First-principles data

| Compound | Symmetry | Case | Method | Result |
|---|---|---|---|---|
| AlCl₃Cs | R3̄m, No. 166 | - | HSE06 hybrid DFT | calculated minimum direct band gap 5.10 eV |
| MnScSe₁₂Ti₄ | P3̄1m, No. 162 | element: Mg | r²SCAN+rVV10 | average binding energy of interstitial Mg 2.73 eV; average magnesium insertion voltage 1.36 V; ΔV/V0 on Mg insertion 7.1 %; number of Mg atoms inserted per formula unit 1; energy above competing phases after full Mg insertion 42 meV per atom |